DFT results

an isolated neutral In–Au atom pair (lowest electronic state found, relative to the separated-atom limit) was studied in scalar-relativistic LDA (remark: not checked against measurements), where its potential energy of interaction with the atoms 0.4 Å apart equals 8444.8 eV, its potential energy of interaction with the atoms 0.45 Å apart equals 5881.5 eV, its potential energy of interaction with the atoms 0.5 Å apart equals 4234.6 eV, its potential energy of interaction with the atoms 0.6 Å apart equals 2352.8 eV, its potential energy of interaction with the atoms 0.7 Å apart equals 1354.4 eV and its potential energy of interaction with the atoms 0.8 Å apart equals 800.6 eV.
Within scalar-relativistic CCSD(T), an isolated neutral Sc–Ti atom pair (lowest electronic state found, relative to the separated-atom limit) (remark: not checked against measurements) is found to have a potential energy of interaction with the atoms 1.3 Å apart of 18.85 eV, a potential energy of interaction with the atoms 1.4 Å apart of 11.41 eV, a potential energy of interaction with the atoms 1.5 Å apart of 6.618 eV, a potential energy of interaction with the atoms 1.6 Å apart of 3.668 eV and a potential energy of interaction with the atoms 1.8 Å apart of 0.779 eV.
Within scalar-relativistic CCSD(T), an isolated pair of neutral Ru and Bi atoms (lowest electronic state found, relative to the separate atoms) (remark: not checked against measurements) is found to have a potential energy of interaction with the atoms 1 Å apart of 313.2 eV and a potential energy of interaction with the atoms 1.1 Å apart of 204.2 eV.
an isolated pair of neutral Na and Ba atoms (lowest electronic state found, relative to the separate atoms) was studied in scalar-relativistic Hartree-Fock (remark: not checked against measurements), where its potential energy of interaction with the atoms 1.8 Å apart equals 9.637 eV, its potential energy of interaction with the atoms 2 Å apart equals 5.681 eV, its potential energy of interaction with the atoms 2.2 Å apart equals 3.564 eV, its potential energy of interaction with the atoms 2.4 Å apart equals 2.361 eV, its potential energy of interaction with the atoms 2.6 Å apart equals 1.618 eV and its potential energy of interaction with the atoms 2.8 Å apart equals 1.129 eV.
an isolated neutral Hf–Ir atom pair (lowest electronic state found, relative to the separated-atom limit) was studied in scalar-relativistic PBE0 (remark: not checked against measurements; lacks spin-orbit coupling, which matters here), where its potential energy of interaction with the atoms 1.8 Å apart equals -2.573 eV and its potential energy of interaction with the atoms 2 Å apart equals -5.361 eV.
an isolated neutral K–Ru atom pair (lowest electronic state found, relative to the separated-atom limit) was studied in scalar-relativistic PBE0 (remark: not checked against measurements), where its potential energy of interaction with the atoms 0.6 Å apart equals 855.8 eV, its potential energy of interaction with the atoms 0.7 Å apart equals 514.8 eV, its potential energy of interaction with the atoms 0.8 Å apart equals 304.9 eV, its potential energy of interaction with the atoms 0.9 Å apart equals 182.9 eV, its potential energy of interaction with the atoms 1 Å apart equals 113.4 eV and its potential energy of interaction with the atoms 1.1 Å apart equals 72.44 eV.
Within scalar-relativistic r²SCAN, an isolated pair of neutral F and Al atoms (lowest electronic state found, relative to the separate atoms) (remark: not checked against measurements) is found to have a potential energy of interaction with the atoms 0.35 Å apart of 814.9 eV, a potential energy of interaction with the atoms 0.4 Å apart of 573.4 eV, a potential energy of interaction with the atoms 0.45 Å apart of 415.0 eV, a potential energy of interaction with the atoms 0.5 Å apart of 308.9 eV, a potential energy of interaction with the atoms 0.6 Å apart of 185.7 eV and a potential energy of interaction with the atoms 0.7 Å apart of 122.2 eV.
Within scalar-relativistic r²SCAN, an isolated neutral N–Al atom pair (lowest electronic state found, relative to the separated-atom limit) (remark: not checked against measurements) is found to have a potential energy of interaction with the atoms 1.3 Å apart of 2.292 eV, a potential energy of interaction with the atoms 1.4 Å apart of -0.091 eV and a potential energy of interaction with the atoms 1.5 Å apart of -1.360 eV.
an isolated pair of neutral P and Cu atoms (lowest electronic state found, relative to the separate atoms) was studied in scalar-relativistic CCSD(T) (remark: not checked against measurements), where its potential energy of interaction with the atoms 1.1 Å apart equals 35.25 eV, its potential energy of interaction with the atoms 1.2 Å apart equals 21.98 eV, its potential energy of interaction with the atoms 1.3 Å apart equals 13.39 eV, its potential energy of interaction with the atoms 1.4 Å apart equals 7.682 eV, its potential energy of interaction with the atoms 1.5 Å apart equals 3.883 eV and its potential energy of interaction with the atoms 1.6 Å apart equals 1.405 eV.
an isolated neutral Rb–Zr atom pair (lowest electronic state found, relative to the separated-atom limit) was studied in scalar-relativistic ωB97M-V (remark: not checked against measurements), where its potential energy of interaction with the atoms 0.7 Å apart equals 733.9 eV, its potential energy of interaction with the atoms 0.8 Å apart equals 465.4 eV, its potential energy of interaction with the atoms 0.9 Å apart equals 305.1 eV, its potential energy of interaction with the atoms 1 Å apart equals 203.3 eV, its potential energy of interaction with the atoms 1.1 Å apart equals 137.6 eV and its potential energy of interaction with the atoms 1.2 Å apart equals 93.58 eV.
an isolated neutral Ru–La atom pair (lowest electronic state found, relative to the separated-atom limit) was studied in scalar-relativistic LDA (remark: not checked against measurements), where its potential energy of interaction with the atoms 0.8 Å apart equals 648.0 eV, its potential energy of interaction with the atoms 0.9 Å apart equals 402.7 eV, its potential energy of interaction with the atoms 1 Å apart equals 245.8 eV, its potential energy of interaction with the atoms 1.1 Å apart equals 147.5 eV, its potential energy of interaction with the atoms 1.2 Å apart equals 86.64 eV and its potential energy of interaction with the atoms 1.3 Å apart equals 49.13 eV.
an isolated neutral Ca–Ba atom pair (lowest electronic state found, relative to the separated-atom limit) was studied in scalar-relativistic PBE0 (remark: not checked against measurements), where its potential energy of interaction with the atoms 0.25 Å apart equals 11259.4 eV, its potential energy of interaction with the atoms 0.3 Å apart equals 7249.0 eV, its potential energy of interaction with the atoms 0.35 Å apart equals 4895.6 eV, its potential energy of interaction with the atoms 0.4 Å apart equals 3451.7 eV, its potential energy of interaction with the atoms 0.45 Å apart equals 2519.9 eV and its potential energy of interaction with the atoms 0.5 Å apart equals 1874.1 eV.
Within scalar-relativistic ωB97M-V, an isolated neutral Cu–Ga atom pair (lowest electronic state found, relative to the separated-atom limit) (remark: not checked against measurements) is found to have a potential energy of interaction with the atoms 2 Å apart of -1.389 eV.
Within scalar-relativistic r²SCAN, an isolated neutral Cu–Mo atom pair (lowest electronic state found, relative to the separated-atom limit) (remark: not checked against measurements) is found to have a potential energy of interaction with the atoms 2.2 Å apart of -1.393 eV.
Within scalar-relativistic ωB97M-V, an isolated neutral Ne–Mg atom pair (lowest electronic state found, relative to the separated-atom limit) (remark: not checked against measurements) is found to have a potential energy of interaction with the atoms 0.35 Å apart of 841.7 eV, a potential energy of interaction with the atoms 0.4 Å apart of 594.9 eV, a potential energy of interaction with the atoms 0.45 Å apart of 433.3 eV, a potential energy of interaction with the atoms 0.5 Å apart of 325.2 eV, a potential energy of interaction with the atoms 0.6 Å apart of 200.7 eV and a potential energy of interaction with the atoms 0.7 Å apart of 138.8 eV.
Within scalar-relativistic CCSD(T), an isolated pair of neutral N and Sc atoms (lowest electronic state found, relative to the separate atoms) (remark: not checked against measurements) is found to have a potential energy of interaction with the atoms 0.35 Å apart of 944.1 eV, a potential energy of interaction with the atoms 0.4 Å apart of 685.1 eV, a potential energy of interaction with the atoms 0.45 Å apart of 512.7 eV, a potential energy of interaction with the atoms 0.6 Å apart of 217.0 eV, a potential energy of interaction with the atoms 0.7 Å apart of 120.1 eV and a potential energy of interaction with the atoms 0.8 Å apart of 65.94 eV.